Simulation summary

1. pristine Al(111), ordered monolayer of the sulfonic acid C6H6O3S (R-SO3H → RSO3* + ½ H2, R = phenyl), 3.63 molecules per square nanometre, with 1 in the computational cell: BEEF-vdW on rev-vdW-DF2 geometries (remark: not checked against measurements) surface work function prior to functionalisation 4.29 eV
2. amorphous In-Zn mixed oxide with a molar In-to-Zn ratio of 1:3, O atom (bonded to 1 In and 2 Zn; to 1 In and 3 Zn without the defect; 2.88 Å from the defect) at an O vacancy (charge +2; the missing O was bonded to 1 In and 3 Zn; nearest metals Zn at 2.2 Å, Zn at 2.2 Å, In at 2.6 Å, Zn at 2.6 Å and Zn at 3.5 Å): r²SCAN (remark: not checked against measurements; a learned potential made the glass; without the cell's charged background, about 0.2 eV higher per unit of positive charge; with the core hole its sign may differ) O 1s XPS binding energy shift (initial-state approximation) referenced to the mean of all O sites in the defect-free film -0.10 eV, initial-state O 1s core-level binding energy shift relative to the same atom in the defect-free structure -0.07 eV
3. α-cristobalite SiO$_2$(101) surface with 4.9 NH$_2$ groups per nm², Cl atom (in AlCl2; bonded to Al; one of 2 alike) of the adsorbed product of the step N-H* + AlCl3 → N-AlCl2* + HCl, at a coverage of 0.61/nm²: PBEsol ΔSCF on r2SCAN+rVV10 geometries (remark: its lab check passed, but had no case like this; one of several forms of this termination; the surface is metastable, as it has a lower form; the product may have lower forms) Cl 2p3/2 binding energy (referenced to the vacuum level of the adsorbate-free surface, calibrated to one measured line) 203.39 eV
4. clean (110)-oriented RuAl surface, F atom (bonded to Al and Ru of the surface; one of 3 alike) of reacted hexafluorobutadiene (split into 3 × F (on Al and Ru) and C4F3 (on Al and Ru)), at a coverage of 1.00/nm²: PBEsol ΔSCF on r2SCAN+rVV10 geometries (remark: not checked against measurements; other products may be lower) ΔE$_B$(F 1s) + Φ(adsorbate-free surface), relative to the average over 6 F bonded to C in gaseous C$_4$F$_6$ -5.35 eV
5. the gas-phase dissociation AsMe2(tBu) → AsMe(tBu) + CH3: CCSD(T)//ωB97X-D3(BJ) (remark: not checked against measurements) energy required to break the bond at T = 0 K 2.76 eV
6. 2.4 O per nm² adsorbed on fully H-capped Ge(111) (one H on every topmost Ge), A = 1.25 nm² per surface cell: r2SCAN+rVV10 ⟨q$_{Bader}$⟩ before modification, surface Ge sites taking up 1 added O 0.31 e, average Bader charge on surface Ge atoms with 1 added O, after surface modification 0.65 e, average initial length of the Ge–Ge back bonds left unbroken by the modification, for surface Ge atoms that bond to 1 added O 2.438 Å, mean bond distance from surface Ge carrying 1 added O to its back-bonded Ge neighbors, intact bonds, after modification 2.440 Å
7. MoSi$_2$ (I4/mmm), Ir diffusion by exchange with a vacancy, substitutional on the Mo site, paired with V_Mo: r²SCAN (remark: this method missed its lab check; may not be converged with the cell's size; an upper bound) activation energy of diffusion at a fixed vacancy concentration 5.91 eV
8. surface reaction SiCl$_4$* → SiCl$_3$* + Cl* on silicon-terminated CoSi$_2$(111) precovered with 0.7 iPr-dad/nm², 1.49 nm² cell, iPr-dad: 1,4-diisopropyl-1,4-diazabutadiene: RPBE//rev-vdW-DF2 (remark: the clean surface's cell may differ in width; it binds differently on the clean surface) ΔE$_{TS}$ relative to the clean surface (gas-phase reference for both) 0.02 eV